First-principles data

carbon [Fd-3m], substitutional silver (AgC), charge -1, spin 1, about C3v symmetry, nucleus: C with 4 C at 1.54 to 1.57 Å, 2.93 Å from the atom with the most spin, mean of 6 alike by DFT-HSE06 => carbon-13 contact hyperfine coupling 4.16 MHz, dipolar part of the ¹³C hyperfine interaction, (A∥ − A_iso)/2 0.63 MHz, local spin population from Voronoi analysis 0.009 electrons, s contribution to the site's PAW-sphere spin magnetisation 0.001 electrons, p-projected spin magnetization within the atom's PAW sphere 0.005 electrons
4H-SiC [P63mc], B on Si's site next to C on Si's site, 4H polytype, charge 0, spin 1/2, on the quasi-cubic site of Si and the quasi-cubic site of Si, about C1 symmetry, nucleus: C with 1 C at 1.57 Å and 2 Si at 1.90 to 1.92 Å, with the most spin by r²SCAN on HSE06 geometries (remark: in a test radical the isotropic part was over 25% off the all-electron value) => carbon-13 contact hyperfine coupling 148 MHz, dipolar part of the ¹³C hyperfine interaction, (A∥ − A_iso)/2 62.5 MHz